Simulation summary

ordered Si0.5Ge0.5 [P-6m2], +2% uniaxial strain along [11-20], other dimensions held / Tersoff (force field) / energy relative to the unstrained cell 4.331 meV/atom / uniaxial stress, positive in tension 3.226 GPa
akimotoite (magnesium metasilicate), +3% biaxial strain in the (0001) plane, other dimensions held / GGA-PBEsol / energy relative to the unstrained cell 26.41 meV/atom / mean in-plane stress, positive in tension 15.53 GPa
silica [P6222] / AM05 / mean electron mass 0.73 m_e; vs measured: SiO2 (amorphous): electron mass = 0.5 m_e (film, tunnelling effective mass, thermally grown thin oxide, Fowler-Nordheim tunnelling)
AlIn5N5P [P3m1] / MACE-MPA-0 (machine-learned potential) / elastic constant C44 25.21 GPa